First-principles data

We ran r2SCAN with semicore states on an O atom (bonded to 1 In, 1 Ga and 1 Zn at 1.82 to 2.12 Å) in underdense amorphous InGaZnO$_4$ of density 5.24 g/cm³ (defect-free, melt-quenched sample 1) (remark: such values missed their lab check; a learned potential made the glass) and found that its NQCC C_Q for ¹⁷O is 5.91 MHz. We ran scalar-relativistic r2SCAN on an isolated Ga⁰–Tc⁰ atom pair (lowest-energy state found, separate α and β spatial orbitals) and found that its mean-square total spin ⟨S²⟩ at a distance of 2.2 Å is 6.25. When the gas-phase dissociation GeMeI2 → GeMeI + I is calculated with r2SCAN-D4//ωB97X-D3(BJ) (remark: not checked against measurements), the BDE at 0 K is 1.69 eV. We ran PBEsol on r2SCAN geometries on silver diffusion by exchange with a vacancy in Rh (No. 225) (substitutional on the Rh site, paired with V_Rh) (remark: not checked against measurements) and found that its E$_m$ (3D) is 2.04 eV, its highest transition-state energy among the impurity hops, referenced to the ground-state impurity–vacancy complex is 1.21 eV and its E$_b$(solute–vacancy), with E$_b$ > 0 for attraction is 0.23 eV. When the reaction [C2H5O]* + MoOCl4 → Cl* + [C2H5O]MoOCl3 at a full inhibitor layer of ethanol (bound by EtOH → C2H5O* + ½ H2; 6.7 per nm²) on bare (100) face of TiN (1.78 nm² surface unit cell, gas-phase pressure of 10 Pa) is calculated with transition-state theory on r2SCAN+rVV10 (remark: not checked against measurements; each molecule is taken to wait as the bound ion; from a constrained structure, not a true saddle; the adsorbed precursor is ionized, so this holds only at about one per cell; with estimated vibrations), the Arrhenius E$_a$ of the reaction from the adsorbed state at 400 °C is 1.88 eV, the log₁₀ of the Arrhenius prefactor for the surface reaction starting from the adsorbed state, in s⁻¹, at 400 °C is 10.9 and the log10 of the rate constant from the adsorbed state in s⁻¹ at 400 °C is -3.2. We ran ωB97M-V//ωB97X-D3(BJ) on the gas-phase dissociative ionization e⁻ + Si(NH2)(NMe2) → Si(NMe2)⁺ + NH2 + 2 e⁻ (remark: not checked against measurements) and found that its thermodynamic threshold energy at 0 K is 10.51 eV. When aqueous [Ir(NH3)6]⁴⁺ (octahedral, doublet) is calculated with ωB97M-V/SMD//B3LYP-D4 with 12 explicit outer waters, the total outer-water charge (IAO) is 0.71 e. We ran GGA-PBEsol on CrGa$_4$ (No. 229) (r2SCAN-optimized geometry) and found that its resistivity–mean free path product, constant-λ approximation is 117 ×10⁻¹⁶ Ω m². We ran r2SCAN on r2SCAN+rVV10 geometries on a Cl atom (bonded to Mo) of intact adsorbed MoO2Cl2 on bare monoclinic-phase HfO$_2$ (001) substrate (adsorption density 0.95 nm⁻²) (remark: the surface is metastable, as it has a lower form; partly dissociated, with a bond stretched by over 18%; at best metastable, as a reacted form is lower; a bond of the surface opens) and found that its Bader charge on Cl in the ground state is -0.44 e, its final-state partial charge on Cl from Bader analysis, including the charge of the core hole is 0.13 e and its number of electrons gained by the adsorbate on core-hole formation from Bader analysis, which overestimates the charge transfer is 0.29. We ran r2SCAN+rVV10//rev-vdW-DF2 on the elementary step AlH$_2$(CH$_2$CHCH$_2$)* → AlH(CH$_2$CHCH$_2$)* + H* at the Al/Ir-terminated (110) surface of IrAl (remark: the same calculation in rev-vdW-DF2 missed its lab check) and found that its TS energy vs. gas-phase reactant is -4.12 eV. We ran r2SCAN + T-matrix and Boltzmann transport on Cr on Ge's site in zinc-blende GeSi (F-43m) (ordered model, neutral, 2 unpaired electrons, 1e20 defects/cm³) (remark: this method missed its lab check; leaves out scattering by the defect's spin or reorientation; the real, disordered material conducts heat much less well) and found that its κ$_L$ at 200 K is 76.5 W m-1 K-1, its κ$_L$ at 400 K is 45.5 W m-1 K-1 and its κ$_L$ at 600 K is 34.1 W m-1 K-1. We ran optB88-vdW//rev-vdW-DF2 on the reaction CH2CNC* → CH2C* + CN* on Ru(0001) (remark: not checked against measurements) and found that its reaction energy for separately adsorbed reactants and products is -0.78 eV. We ran transition-state theory on HSE06-D3(BJ)//r2SCAN+rVV10 on the reaction N-H* + SiMe3(NMe2) → N-SiMe3* + HNMe2 (SiMe3(NMe2) = (dimethylamino)trimethylsilane) on Si(100)-(2×1), with one NH2 and one H on each dimer, and every NH2 on the same side of the row (1.18 nm² cell, gas at 10 Pa) (remark: r2SCAN+rVV10 missed its lab check on sticking probabilities) and found that its Arrhenius E$_a$ of the reaction from the adsorbed state at 250 °C is 1.29 eV, its log10 of the rate constant from the adsorbed state in s⁻¹ at 250 °C is -1.8, its log10(k$_{rev}$/s⁻¹) at 250 °C is -4.1 and its log10 of the probability of reaction per gas-surface collision at 250 °C is -14.3. We ran ωB97M-V//ωB97X-D3(BJ) on gaseous Si(O)H(OH) (name: hydrido(hydroxo)oxosilicon) and found that its O 2p AO contribution to the ionized MO (vertical ionization) is 89 %, its H 1s AO contribution to the ionized MO (vertical ionization) is 5 %, its Si 3p AO contribution to the ionized MO (vertical ionization) is 4 % and its rms radius of the orbital vacated by ionization without geometry relaxation is 1.2 Å. When the reaction SiBrCl* → SiBr* + Cl* on Si-terminated Mo3Si(110) is calculated with r2SCAN+rVV10//rev-vdW-DF2 (remark: not checked against measurements), the reaction energy for separately adsorbed reactants and products is 0.03 eV. We ran PBEsol on rescaled r2SCAN geometries on a freestanding 0.68-nm-thick (110)-oriented thin film of MoSi$_2$ (No. 139) ([1-10] transport, 3 ML slab, 300 K) (remark: not checked against measurements) and found that its width-normalized ballistic conductance is 5.70 G₀/nm, its ballistic conductance normalised to cross-sectional area is 0.651 ×10¹⁵ S/m², its (G$_{bal}$/A)/(G$_{bal}$/A)_bulk is 5.35 and its σ/σ$_{bulk}$ (same constant τ) is 4.21. We ran ωB97X-D3(BJ) on gaseous CoS2⁻ (quintet, anion of: cobalt disulfide) (remark: a ground state's spin is unsure) and found that its Co–S distance (center to ligand) is 2.060 Å and its S–Co–S angle is 180 degrees. We ran r²SCAN on the growth-type intrinsic stacking fault (I1) on (0001) in ZnO (No. 186) (at a hole carrier density n$_h$ of 10×10^20 cm^-3) and found that its expansion normal to the fault plane is 0.012 Å. When the gas-phase ion-pair formation e⁻ + Cu(hfac)(vtms) → Cu(vtms)⁺ (rearranged) + hfac⁻ + e⁻ (hfac: hexafluoroacetylacetonato, vtms: vinyltrimethylsilane) is calculated with B2GP-PLYP-D3(BJ)//ωB97X-D3(BJ) (remark: not checked against measurements), the thermodynamic threshold energy at 0 K is 6.74 eV. When the Si(NH$_2$)$_3$-NH$_2$ + NH$_4$⁺/HF$_2$⁻ reaction in water (Si–N cleavage, silicon nitride cluster model) (explicit solvation by 3 extra waters, 1 molar etchant in preassociated form, associative channel) is calculated with ωB97M-V/SMD//B3LYP-D4 (remark: this method missed its lab check; ωB97M-V's Si-N barriers are far below those from measured etch rates), the effective activation Gibbs energy at 25 °C (maximum rise above the lowest preceding minimum, reactants included) is 26.2 kJ mol⁻¹ and the log10(k$_{Eyring}$/s⁻¹) per bond at 25 °C with 1 mol/L pre-associated etchant is 8.2. We ran HSE06 on r2SCAN geometries on an In atom (bonded to 6 O at 2.07 to 2.33 Å) in amorphous oxide with a metal composition of In:Ga:Zn = 1:4:1 (defect-free, melt-quenched sample 1) (remark: such values missed their lab check, which had only other elements; a learned potential made the glass) and found that its C_Q(¹¹⁵In) is 220 MHz. We ran HSE on an N vacancy near the interface of pseudomorphic Al0.25Ga0.75N on GaN(0001) (3.5 Å into the Al0.25Ga0.75N from interface 1, the Ga face, (0001), of GaN against Al0.25Ga0.75N, at a site bonded to 1 Al + 3 Ga, Fermi level at the VBM of GaN, against N2 molecules) (remark: one site in one model; not checked against measurements) and found that its formation energy of the defect with charge q = +3 is 0.16 eV, its formation energy of the defect with charge q = +2 is 0.88 eV, its formation energy of the defect with charge q = +1 is 1.38 eV, its formation energy of the defect with charge q = 0 is 4.62 eV and its formation energy of the defect with charge q = -1 is 8.00 eV. We ran PBE0-D3(BJ)//ωB97X-D3(BJ) on dissociative electron ionisation of an isolated InCl$_2$(AsH$_3$) molecule into InCl$_2$⁺, neutral AsH$_3$ and 2 outgoing electrons (remark: not checked against measurements) and found that its thermodynamic threshold energy at 0 K is 8.53 eV. When gaseous SiCl4(NHMe2) (name: tetrachloro(dimethylamine)silicon) is calculated with binary-encounter-Bethe (BEB) theory on Hartree-Fock orbitals with an ωB97M-V threshold (remark: not checked against measurements), the Maxwellian electron-impact ionization rate coefficient at T$_e$ = 2 eV is 3.9e-16 m³/s, the Maxwellian electron-impact ionization rate coefficient at T$_e$ = 3 eV is 3.7e-15 m³/s, the Maxwellian electron-impact ionization rate coefficient at T$_e$ = 5 eV is 2.7e-14 m³/s and the Maxwellian electron-impact ionization rate coefficient at T$_e$ = 10 eV is 1.5e-13 m³/s. When Ir–ring bond cleavage in adsorbed Ir(cyclo[CCHCHCHCH]) on Ir(111), giving Ir* and cyclo[CCHCHCHCH]* is calculated with r2SCAN+rVV10//rev-vdW-DF2 (remark: this method puts whole depositions too far uphill), the reaction energy for separately adsorbed reactants and products is 0.59 eV. We ran rev-vdW-DF2 on surface-bound MoNBr$_3$ on (001)-oriented, Mo/N-terminated beta-phase Mo$_2$N and found that its net adsorbate charge (Bader partitioning of the electron density) is -1.31 e, its work function change upon adsorption at one adsorbate per 1.08 nm² is 0.48 eV and its highest-frequency harmonic mode of the adsorbate is 832 cm-1. We ran rev-vdW-DF2 on r2SCAN+rVV10 geometries on one Ne atom in amorphous phase of HfSiO$_4$ (at one supercell's bottleneck, ringed by 2 Hf, 4 Si and 6 O atoms and centred 1.85 Å from the nearest atom of the empty host, with a closest Ne–O contact of 2.29 Å) (remark: not checked against measurements; a learned potential made the glass) and found that its activation energy for permeation, from the gas phase to the top of the easiest path through the glass is 0.97 eV and its migration energy E$_m$ (deepest site to the peak of the lowest-barrier path across the glass) is 1.03 eV. We ran LC-ωPBE-D3(BJ)/SMD//B3LYP-D4 on the aqueous cleavage of the Si-O bond of Si(OSiH3)2(CH3)-OSiH3 (a cluster model of a low-k organosilicate) by water (helped by H2PO4⁻) (associative attack at 1 molar etchant, with 3 more water molecules included explicitly) (remark: this method missed its lab check) and found that its effective activation Gibbs energy at 25 °C (maximum rise above the lowest preceding minimum, reactants included) is 81.1 kJ mol⁻¹ and its lg(k/s⁻¹) per bond from Eyring theory at 25 °C and c(etchant) = 1 mol/L is -1.4. When a silicon monovacancy in β-Si$_3$N$_4$ (charge state -3, total spin 1/2, point group approx. Cs) is calculated with PBEsol on HSE06 geometries, the total spin population on the N atoms is 0.94 electrons and the total spin population on the Si atoms is 0.06 electrons. When a Si dangling bond (backed by two Si and one O) near the interface of SiO2 on Si(001) (1.2 Å into the Si from interface 1, total charge +1, reaction: Si-H → bare Si + H in a nearby bond) is calculated with HSE (remark: one path at one site in one model; this method missed its lab check), the energy of the transition state relative to the neutral passivated site alone and a hole at the valence edge of Si is 2.53 eV and the energy of the final state relative to the neutral passivated site alone and a hole at the valence edge of Si is 2.06 eV. We ran transition-state theory on rev-vdW-DF2//r2SCAN+rVV10 on the reaction Mo(C6H6)2 → C12H11Mo* + H* (by C-H scission) at a full inhibitor layer of acetylacetone (enol) (bound by Hacac → C5H7O2* + ½ H2; 2.7 per nm²) on pristine W(110) (1.48 nm² surface unit cell, gas-phase pressure of 10 Pa) (remark: not checked against measurements; from a constrained structure, not a true saddle; the top may be a constrained point on the way into the layer; with estimated vibrations) and found that its log10 of the rate constant from the adsorbed state in s⁻¹ at 250 °C is -18.4. When gaseous SbH2(NMe2) (name: (dimethylamido)dihydridoantimony) is calculated with binary-encounter-Bethe (BEB) theory on Hartree-Fock orbitals with an ωB97M-V threshold (remark: not checked against measurements), the peak total electron-impact ionisation cross-section is 13.3 Å² and the electron kinetic energy at the ionisation cross-section peak (E$_{peak}$) is 67 eV.